formula  symmetry  functional  density of states within about 0.2 eV of the Fermi energy [states/eV per atom]  average band velocity magnitude at E_F [10⁵ m/s]
intermetallic ZrNi2Al  Fm-3m  LAK  0.797  3.329